crystal, symmetry, system, theory, result, experimental value
LaCrO3, R-3c, -, r²SCAN+U, D_calc 6.75 g/cc, "LaCrO3 (perovskite, Pnma): density 6.74 g/cm³"
hexagonal calcium zirconium selenide, #194, -, r²SCAN+rVV10, absolute value of the nuclear quadrupole coupling constant of zirconium 26.1 MHz; highest NQR transition frequency for Zr 7.84 MHz; V_zz(Se) -1.59 ×10²¹ V/m²; EFG asymmetry (Se) 0.25, -
hexagonal Hf3PdAl3Si2, #189, -, DFT (r2SCAN), partial DOS of Hf 5d states at E_F per eV and Hf atom 1.23; partial DOS of Pd 4d states at E_F per eV and Pd atom 0.20; partial DOS of Al 3p states at E_F per eV and Al atom 0.19; partial DOS of Si 3p states at E_F per eV and Si atom 0.17, -
orthorhombic LaRu2AlC, #63, -, DFT (r2SCAN), interband part of Im ε(ω) at a photon energy of 3 eV 15; interband part of Im ε(ω) at a photon energy of 5 eV 8.6, -
orthorhombic Ba3Pd2P2, #71, -, r²SCAN+rVV10, shear modulus μ 20.0 GPa; E-modulus 52.8 GPa; Poisson's ratio σ 0.32; D_calc 5.95 g/cc; bulk modulus 48.3 GPa; universal elastic anisotropy (A_U) 0.50, -
orthorhombic NiPtZn2, #59, -, DFT (r2SCAN), "bare conduction-electron plasma energy E_p 6.50 eV; minimum principal-axis bare plasma energy ħω_p,min 5.53 eV; lowest plasmon energy 13.61 eV; plasmonic figure of merit −ε′/ε″ at 633 nm 0.17; solar absorptance of an opaque sample 36 %; visible light transmittance of a 10 nm film 26 %", -
cubic Ti3GaH, #221, -, DFT (r2SCAN), Bader volume averaged over Ti sites 12.4 Å3; Bader volume averaged over Ga sites 22.9 Å3; Bader volume averaged over H sites 5.5 Å3, -
monoclinic copper chromium selenophosphate, #5, -, r²SCAN+rVV10, first-order pressure coefficient of the electronic gap -51.6 meV/GPa; computed volume deformation potential of the band gap a_V 1.39 eV; computed rate of change of the minimum vertical gap with the natural logarithm of volume 0.18 eV; logarithmic volume derivative of the magnetic moment 0.22; bulk modulus 27.0 GPa, -
orthorhombic Y2Ag2Si3, #63, -, DFT (r2SCAN), shear modulus μ 61.6 GPa; E-modulus 154 GPa; Poisson's ratio σ 0.25; D_calc 5.91 g/cc; bulk modulus 103 GPa; universal elastic anisotropy (A_U) 0.16, -
MnSn2S3, Pnma, -, r²SCAN+rVV10, Bader volume averaged over Mn sites 13.2 Å3; Bader volume averaged over Sn sites 24.1 Å3; Bader volume averaged over S sites 27.5 Å3, -
monoclinic AuSn2Se4, #9, Sn-119 Moessbauer spectrometry, r²SCAN+rVV10, mean IS (vs. CaSnO3 or SnO2) 2.25 mm/s, -
orthorhombic ZrNiZn2, #59, -, DFT (r2SCAN), interband part of Im ε(ω) at a photon energy of 0.5 eV 94; interband part of Im ε(ω) at a photon energy of 0.75 eV 65; interband part of Im ε(ω) at a photon energy of 1 eV 41; interband part of Im ε(ω) at a photon energy of 1.25 eV 27; interband part of Im ε(ω) at a photon energy of 1.5 eV 19; interband part of Im ε(ω) at a photon energy of 2 eV 15, -
monoclinic Ca3Pd4Ge2, #12, -, DFT (r2SCAN), "bare conduction-electron plasma energy E_p 4.05 eV; minimum principal-axis bare plasma energy ħω_p,min 1.53 eV; lowest plasmon energy 11.62 eV; plasmonic figure of merit −ε′/ε″ at 633 nm 0.70; solar absorptance of an opaque sample 41 %; visible light transmittance of a 10 nm film 45 %", -
YIrIn2, Cmcm, -, DFT (r2SCAN), shear modulus μ 34.7 GPa; E-modulus 93.7 GPa; Poisson's ratio σ 0.35; D_calc 9.71 g/cc; bulk modulus 103 GPa; universal elastic anisotropy (A_U) 1.7, -
rhombohedral LiMn3(HSeO3)6(SeO3)2, #148, -, r²SCAN+U, shear modulus μ 23.7 GPa; E-modulus 58.7 GPa; Poisson's ratio σ 0.24; D_calc 3.70 g/cc; bulk modulus 36.9 GPa; universal elastic anisotropy (A_U) 0.56, -
triclinic ZnMn2CrO6, #1, -, r²SCAN+U, net magnetic moment μ 1.00 μ_B/atom, -
orthorhombic SrLa3Co, #65, -, DFT (r2SCAN), spectral position of the reflectivity minimum 670 nm; reflectance at the dip minimum 55 %, -
TiTa4, R-3m, -, DFT (r2SCAN), shear modulus μ 50.4 GPa; E-modulus 138 GPa; Poisson's ratio σ 0.37; D_calc 14.4 g/cc; bulk modulus 180 GPa; universal elastic anisotropy (A_U) 0.24, -
hexagonal Ti4GeC3, #194, -, DFT (r2SCAN), shear modulus μ 153 GPa; E-modulus 365 GPa; Poisson's ratio σ 0.20; D_calc 5.31 g/cc; bulk modulus 201 GPa; universal elastic anisotropy (A_U) 0.01, -
rhombohedral BaRhAg2In4, #166, -, DFT (r2SCAN), interband part of Im ε(ω) at a photon energy of 0.5 eV 41; interband part of Im ε(ω) at a photon energy of 0.75 eV 42; interband part of Im ε(ω) at a photon energy of 1 eV 25; interband part of Im ε(ω) at a photon energy of 1.25 eV 17; interband part of Im ε(ω) at a photon energy of 1.5 eV 18; interband part of Im ε(ω) at a photon energy of 2 eV 12, -
orthorhombic La2NiIrGe4, #38, -, DFT (r2SCAN), formation energy -0.84 eV/atom, -
C18H11BrCl2N2O, P-1, -, r²SCAN + SOC, spin-orbit-induced spin splitting in the valence band 0.00 meV; valence-band spin-splitting strength α_v 0.00 eV Å; spin-orbit-induced spin splitting in the conduction band 0.00 meV; spin-splitting parameter α of the conduction band 0.00 eV Å, -
orthorhombic PdPt14Sb, #65, -, DFT (r2SCAN), formation energy -0.06 eV/atom, -
hexagonal ZrAu2Zn3, #191, -, DFT (r2SCAN), g(E_F) 0.33 per eV per atom, -